[HSE06 on r2SCAN+rVV10 geometries] polar Pca2₁ ZrO₂ containing In on 6.25% of cation sites together with compensating O-site vacancies on 1.56% of O sites, epitaxial constraint: polar phase (111), biaxial strain 0%, orientation of lowest energy for this phase, 1 SQS, Zr₃₀In₂O₆₃ (remark: not checked against measurements): highest filled level relative to the polar Pca21 film's (aligned at the anions) = 0.00 eV, lowest empty level relative to the polar Pca21 film's (aligned at the anions) = 0.00 eV